DFT results

Cu1 Pt1 (P4/mmm) by HSE12s => calculated band gap 0.0 eV